First-principles data

1. Ga₂O₈SbTa [Cmmm]: r2SCAN C11 569 GPa, C12 33.1 GPa, C13 116 GPa, C22 314 GPa, C23 185 GPa, C33 485 GPa